Simulation summary

Formula & Symmetry & Case & Functional & Remark & Result \\
\hline
tetragonal Fe$_{4}$Pt$_{3}$Ni$_{7}$ & P4/mmm & point defect Li$_{Ni}$ (site 4 of 4), 14.3% Li doping & v2-sregTM & - & DOS near E$_{F}$ (about ±0.4 eV) 0.968 states/eV per atom; spin polarisation near the Fermi level -52.20 %; net spin magnetization integrated over the cell 15.83 Bohr magnetons; largest atomic spin magnetic moment 2.775 Bohr magnetons \\
monoclinic antimony selenide & P2$_{1}$/c & 2D slab, 2 ML & r²SCAN+D3(BJ) & - & cleaving energy 0.40 J/m2 \\
tetragonal LaAgSb$_{2}$(100) slab & P4/nmm & 6.6 Å thin film & PBEsol & - & surface energy σ 1.05 J/m2 \\
tetragonal iron disilicide & - & point defect Ag$_{Si}$, substitution level 1/16 & r2SCAN & - & lattice parameter along the a axis 2.689 Å; cell parameter along the c axis 5.194 Å; average distance from the impurity site to the 5 nearest atoms 2.574 Å; change in cell volume per atom 2.453 % \\
orthorhombic SrSnO3 & Pnma & Cr substituting for Sn, 1 in 8 & r²SCAN+rVV10 & - & net spin magnetization integrated over the cell 2 Bohr magnetons; largest atomic spin magnetic moment 1.801 Bohr magnetons \\
trigonal YScCu & P31m & neutral point defect V$_{Y}$, pure-element reservoirs, 27-atom supercell & r2SCAN & - & formation energy E$_{f}$ 2.86 eV \\
orthorhombic Au$_{8}$Ag$_{3}$In$_{2}$ & Cmmm & - & PBEsol & - & DOS near E$_{F}$ (about ±0.4 eV) 0.302 states/eV per atom \\
monoclinic In$_{6}$P$_{2}$As$_{3}$Sb & P2/m & neutral point defect V$_{P}$, pure-element reservoirs, 24-atom supercell & HSE06 & doubtful: it includes the strain energy of another functional's geometry & formation energy E$_{f}$ -0.32 eV \\
tetragonal Ti$_{4}$AgAl$_{5}$ & P4/mmm & neutral point defect V$_{Al}$ (site 1 of 3), 40 atoms/cell & r2SCAN & - & DOS near E$_{F}$ (about ±0.4 eV) 0.663 states/eV per atom \\
tetragonal lanthanum tantalate(101) slab & I4$_{1}$/a & 9.7 Å thin film & PBEsol & - & computed bandgap 4.11 eV \\
tetragonal HfZr$_{3}$NbN$_{5}$ & I4mm & - & PBEsol & without LO-TO splitting & highest phonon wavenumber at q = 0 (without LO–TO splitting) 580 cm-1 \\
tetragonal MgRuCo$_{2}$C & P4/mmm & - & r2SCAN & - & DOS near E$_{F}$ (about ±0.4 eV) 0.701 states/eV per atom; spin polarisation near the Fermi level -62.32 %; largest atomic spin magnetic moment 1.169 Bohr magnetons \\
cubic Y$_{4}$Sb$_{3}$Bi & Pm-3m & - & r²SCAN+rVV10 & - & computed HOMO-LUMO gap 0.000 eV \\
tetragonal Zr$_{5}$MoRh$_{4}$(101) slab & P4/mmm & 12.9 Å thin film & HSE06 & - & DOS near E$_{F}$ (about ±0.2 eV) 0.605 states/eV per atom \\
monoclinic VTeI & P2$_{1}$/m & - & HSEsol & doubtful: the run may have ended in a false, metastable or unconverged electronic or spin state & largest atomic spin magnetic moment 2.205 Bohr magnetons \\
Mg3S2Se & Cc & (010) surface, 6.1 Å film & HSE06 & - & average nearest-neighbor distance 2.407 Å; film thickness measured between the outermost atomic centers 4.474 Å; shortest interatomic distance d$_{min}$ 2.360 Å \\